First-principles data

Q: What does transition-state theory on rev-vdW-DF2//r2SCAN+rVV10 give for the reaction Hf(NMe2)4 → C8H23HfN4* + H* (by C-H scission; Hf(NMe2)4 = tetrakis(dimethylamido)hafnium) at a full inhibitor layer of ethanethiol (bound by EtSH → C2H5S* + ½ H2; 6.1 per nm²), less one molecule per cell, on clean W(110) (1.48 nm² supercell, gas pressure 10 Pa) (remark: not checked against measurements; the inhibitors move aside, over an unknown barrier; with estimated vibrations)?
A: The Arrhenius activation energy at 250 °C, relative to the adsorbed state is 0.88 eV, the log10 k_fwd (k_fwd in s⁻¹, adsorbed reactant) at 250 °C is 0.0, the log10 of the rate constant of the reverse reaction in s⁻¹ at 250 °C is 3.5 and the log10 of the reactive sticking probability at 250 °C is -15.6.

Task: estimate the transition-state theory on optB88-vdW//r2SCAN+rVV10 result for the reaction Ru(tmm)(CO)3 → C7H5O3Ru* + H* (by C-H scission; Ru(tmm)(CO)3 = tricarbonyl(trimethylenemethane)ruthenium) at a full inhibitor layer of 3-hexyne (bound by hexyne → C6H9* + ½ H2; 3.2 per nm²) on clean Ru(0001) (1.57 nm² supercell, gas pressure 10 Pa) (remark: not checked against measurements; the inhibitors move aside, over an unknown barrier; with estimated vibrations).
Answer: Arrhenius activation energy at 250 °C, relative to the adsorbed state 1.98 eV, log10 k_fwd (k_fwd in s⁻¹, adsorbed reactant) at 250 °C -6.7, log10 of the rate constant of the reverse reaction in s⁻¹ at 250 °C 4.2 and log10 of the reactive sticking probability at 250 °C -20.3

Q: What does transition-state theory on HSE06-D3(BJ)//r2SCAN+rVV10 give for the reaction O-H* + Ru(cymene)(chd) → O-Ru(cymene)(chd·H)* (Ru(cymene)(chd) = (1,3-cyclohexadiene)(p-cymene)ruthenium) at a full inhibitor layer of bis(dimethylamino)dimethylsilane (bound by SiMe2(NMe2)2 + H* → SiC4H12N* + C2H7N; 0.7 per nm²) on methylated amorphous SiO2 with 2.8 Si-CH3/nm² and 1.4 OH/nm² (model of SiOCH) (1.45 nm² supercell, gas pressure 10 Pa) (remark: not checked against measurements; from a constrained structure, not a true saddle; one patch of a glass that a learned potential made; the slab may have a lower form; with estimated vibrations)?
A: The Arrhenius activation energy at 250 °C, relative to the adsorbed state is 2.04 eV, the log10 k_fwd (k_fwd in s⁻¹, adsorbed reactant) at 250 °C is -7.8, the log10 of the rate constant of the reverse reaction in s⁻¹ at 250 °C is -1.0 and the log10 of the forward rate per site in s⁻¹ at 250 °C, ignoring the reverse reaction is -14.7.

Task: estimate the transition-state theory on rev-vdW-DF2//r2SCAN+rVV10 result for the reaction O-H* + HfCp(OMe)3 → O-Hf(C5H5)(OMe)2* + MeOH (HfCp(OMe)3 = (cyclopentadienyl)trimethoxohafnium) on wurtzite-structure (B4) CoO(0001) with 5.7 bridging OH per nm², standing in for the native oxide of cobalt (1.40 nm² supercell, gas pressure 10 Pa) (remark: this method missed its lab check on sticking probabilities; includes a rearrangement of the surface; this method nearly closes the oxide's gap).
Answer: Arrhenius activation energy at 250 °C, relative to the adsorbed state 0.40 eV and log10 k_fwd (k_fwd in s⁻¹, adsorbed reactant) at 250 °C 10.5

Task: estimate the transition-state theory on optB88-vdW//r2SCAN+rVV10 result for the reaction N-H* + TaCl5 → N-TaCl4* + HCl on amorphous Si3N4 with 4.3 NH2 and 4.3 NH per nm² (1.16 nm² cell, gas at 10 Pa) (remark: r2SCAN+rVV10 missed its lab check on sticking probabilities; includes a surface proton's move; its edge-sharing tetrahedra may be unusually reactive; one patch of a glass that a learned potential made; the slab has a lower form).
Answer: Arrhenius activation energy at 250 °C, relative to the adsorbed state 0.90 eV and log10 k_fwd (k_fwd in s⁻¹, adsorbed reactant) at 250 °C 4.1

Q: What does transition-state theory on HSE06-D3(BJ)//r2SCAN+rVV10 give for the reaction [C4H9S]* + HfCp2Cl2 → Cl* + [C4H9S]Hf(C5H5)2Cl (HfCp2Cl2 = dichlorobis(cyclopentadienyl)hafnium) at a full inhibitor layer of butanethiol (bound by BuSH + OH* → C4H9S* + H2O; 3.3 per nm²) on amorphous HfO2 with 6.7 OH per nm² (1.19 nm² cell, gas at 10 Pa) (remark: not checked against measurements; an unconfirmed saddle; one patch of a glass that a learned potential made; with estimated vibrations)?
A: The Arrhenius activation energy at 250 °C, relative to the adsorbed state is 0.81 eV, the log10 k_fwd (k_fwd in s⁻¹, adsorbed reactant) at 250 °C is 3.6, the log10 of the rate constant of the reverse reaction in s⁻¹ at 250 °C is 9.0 and the log10 of the reactive sticking probability at 250 °C is -6.9.

Q: What does transition-state theory on optB88-vdW//r2SCAN+rVV10 give for the reaction [C4H9S]* + Ru(tmm)(CO)3 → [C4H9S]Ru(tmm)(CO)2* + CO (Ru(tmm)(CO)3 = tricarbonyl(trimethylenemethane)ruthenium) at a full inhibitor layer of butanethiol (bound by BuSH → C4H9S* + ½ H2; 6.1 per nm²), less one molecule per cell, on clean Cu(111) (1.48 nm² supercell, gas pressure 10 Pa) (remark: not checked against measurements; a higher saddle may lie on the way; from a constrained structure, not a true saddle; with estimated vibrations)?
A: The Arrhenius activation energy at 250 °C, relative to the adsorbed state is 2.86 eV, the log10 k_fwd (k_fwd in s⁻¹, adsorbed reactant) at 250 °C is -14.5, the log10 of the rate constant of the reverse reaction in s⁻¹ at 250 °C is 4.5 and the log10 of the reactive sticking probability at 250 °C is -25.8.

Task: estimate the transition-state theory on rev-vdW-DF2//r2SCAN+rVV10 result for the reaction O-H* + Hf(NO3)4 → O-Hf(NO3)3* + HNO3 on amorphous Ta2O5 surface with an OH density of 4.7 nm⁻² (1.27 nm² supercell, gas pressure 10 Pa) (remark: this method missed its lab check on sticking probabilities; one patch of a glass that a learned potential made; the saddle may be that of another motion; the slab has a lower form).
Answer: Arrhenius activation energy at 250 °C, relative to the adsorbed state 1.24 eV, log10 k_fwd (k_fwd in s⁻¹, adsorbed reactant) at 250 °C 2.0, log10 of the rate constant of the reverse reaction in s⁻¹ at 250 °C 11.6 and log10 of the reactive sticking probability at 250 °C -0.3

Task: estimate the transition-state theory on ωB97M-V//r2SCAN+rVV10 result for the reaction [C6H5S]* + Mo(CO)6 → [C6H5S]Mo(CO)5* + CO at a full inhibitor layer of benzenethiol (bound by PhSH + OH* → C6H5S* + H2O; 2.7 per nm²), less one molecule per cell, on amorphous Al2O3 with 7.2 OH per nm² (1.11 nm² cell, gas at 10 Pa) (remark: not checked against measurements; one patch of a glass that a learned potential made; the slab has a lower form; with estimated vibrations).
Answer: Arrhenius activation energy at 250 °C, relative to the adsorbed state 1.02 eV, log10 k_fwd (k_fwd in s⁻¹, adsorbed reactant) at 250 °C 3.2, log10 of the rate constant of the reverse reaction in s⁻¹ at 250 °C 5.4 and log10 of the reactive sticking probability at 250 °C -7.9

Task: estimate the transition-state theory on ωB97M-V//r2SCAN+rVV10 result for the reaction O-H* + TiCl4 → O-TiCl3* + HCl at a full inhibitor layer of acetic acid (bound by AcOH + OH* → C2H3O2* + H2O; 4.1 per nm²), less one molecule per cell, on amorphous TiO2 with 4.1 OH per nm² (1.46 nm² cell, gas at 10 Pa) (remark: not checked against measurements; one patch of a glass that a learned potential made; with estimated vibrations).
Answer: Arrhenius activation energy at 250 °C, relative to the adsorbed state 0.45 eV, log10 k_fwd (k_fwd in s⁻¹, adsorbed reactant) at 250 °C 8.7, log10 of the rate constant of the reverse reaction in s⁻¹ at 250 °C 7.6, −k_B d ln k_des/d(1/T) of the gaseous product at 250 °C 0.23 eV, log10 of the rate coefficient for desorption of the gaseous product in s⁻¹ at 250 °C 13.0 and log10 of the reactive sticking probability at 250 °C -0.9

Q: What does transition-state theory on r2SCAN+rVV10 give for the reaction RuO4 → RuO3* + O* at a full inhibitor layer of CF3COOH (bound by CF3COOH → C2O2F3* + ½ H2; 5.6 per nm²), less one molecule per cell, on bare TiN(100) slab (1.78 nm² supercell, gas pressure 10 Pa) (remark: not checked against measurements; with estimated vibrations)?
A: The Arrhenius activation energy at 250 °C, relative to the adsorbed state is 0.99 eV, the log10 of the attempt frequency for reaction from the adsorbed state in s⁻¹ at 250 °C is 13.2, the log10 k_fwd (k_fwd in s⁻¹, adsorbed reactant) at 250 °C is 3.7, the log10 of the rate constant of the reverse reaction in s⁻¹ at 250 °C is 9.7 and the log10 of the forward rate per site in s⁻¹ at 250 °C, ignoring the reverse reaction is 3.6.

Q: What does transition-state theory on r2SCAN+rVV10 give for the reaction Si-H* + SnCl4 → Si-Cl* + SnHCl3 on (110)-oriented silicon terminated with one hydrogen per topmost surface atom (1.25 nm² supercell, gas pressure 10 Pa) (remark: this method missed its lab check on sticking probabilities)?
A: The Arrhenius activation energy at 250 °C, relative to the adsorbed state is 1.34 eV, the log10 of the attempt frequency for reaction from the adsorbed state in s⁻¹ at 250 °C is 12.1, the log10 k_fwd (k_fwd in s⁻¹, adsorbed reactant) at 250 °C is -0.7, the log10 of the rate constant of the reverse reaction in s⁻¹ at 250 °C is -2.1 and the log10 of the reactive sticking probability at 250 °C is -14.4.

Q: What does transition-state theory on rev-vdW-DF2//r2SCAN+rVV10 give for the reaction O-H* + Ru(EtCp)2 → O-Ru(EtCp)* + EtCpH (Ru(EtCp)2 = bis(ethylcyclopentadienyl)ruthenium) at a full inhibitor layer of (dimethylamino)trimethylsilane (bound by SiMe3(NMe2) + H* → SiC3H9* + C2H7N; 2.7 per nm²) on a-WO3 surface (4.1 OH nm⁻²) representing the native oxide of tungsten (1.46 nm² supercell, gas pressure 10 Pa) (remark: not checked against measurements; a higher saddle may lie on the way; an unconfirmed saddle; one patch of a glass that a learned potential made; with estimated vibrations)?
A: The Arrhenius activation energy at 250 °C, relative to the adsorbed state is 3.61 eV, the log10 k_fwd (k_fwd in s⁻¹, adsorbed reactant) at 250 °C is -21.6, the log10 of the rate constant of the reverse reaction in s⁻¹ at 250 °C is 10.4 and the log10 of the reactive sticking probability at 250 °C is -35.1.

Q: What does transition-state theory on rev-vdW-DF2//r2SCAN+rVV10 give for the reaction Ru(C6H6)(chd) → Ru(C6H6)* + chd* (Ru(C6H6)(chd) = (benzene)(1,3-cyclohexadiene)ruthenium) on bare Mo(110) (1.12 nm² cell, gas at 10 Pa) (remark: this method missed its lab check on sticking probabilities; crowded by its periodic images; from a constrained structure, not a true saddle; the adsorbed molecule has a nearly broken bond; with estimated vibrations)?
A: The Arrhenius activation energy at 250 °C, relative to the adsorbed state is 0.87 eV, the log10 k_fwd (k_fwd in s⁻¹, adsorbed reactant) at 250 °C is 4.6 and the log10 of the forward rate per site in s⁻¹ at 250 °C, ignoring the reverse reaction is 4.0.

Task: estimate the transition-state theory on r2SCAN+rVV10 result for the reaction MoCl4* + H2 → MoHCl3* + HCl on hydroxylated monoclinic ZrO2(-111), with 4.5 bridging OH per nm², carrying the product of MoCl5 → MoCl4* + Cl* (1.33 nm² supercell, gas pressure 10 Pa) (remark: not checked against measurements; an unconfirmed saddle; the precursor's own reaction is doubtful; the reference surface relaxed to a lower form; with estimated vibrations).
Answer: Arrhenius activation energy at 250 °C, relative to the adsorbed state 1.42 eV, log10 of the attempt frequency for reaction from the adsorbed state in s⁻¹ at 250 °C 12.4, log10 k_fwd (k_fwd in s⁻¹, adsorbed reactant) at 250 °C -1.3 and log10 of the reactive sticking probability at 250 °C -16.0

Q: What does transition-state theory on HSE06-D3(BJ)//r2SCAN+rVV10 give for the reaction Ru(tmm)(CO)3 → Ru(tmm)(CO)2* + CO (Ru(tmm)(CO)3 = tricarbonyl(trimethylenemethane)ruthenium) at a full inhibitor layer of acetylacetone (enol) (bound by Hacac + OH* → C5H7O2* + H2O; 2.8 per nm²), less one molecule per cell, on Cu2O(100) surface bearing 5.6 bridging OH groups per nm², representing the native oxide of copper (1.43 nm² supercell, gas pressure 10 Pa) (remark: not checked against measurements; from a constrained structure, not a true saddle; with estimated vibrations)?
A: The Arrhenius activation energy at 250 °C, relative to the adsorbed state is 2.15 eV, the log10 k_fwd (k_fwd in s⁻¹, adsorbed reactant) at 250 °C is -8.4, the log10 of the rate constant of the reverse reaction in s⁻¹ at 250 °C is 6.2 and the log10 of the reactive sticking probability at 250 °C is -20.2.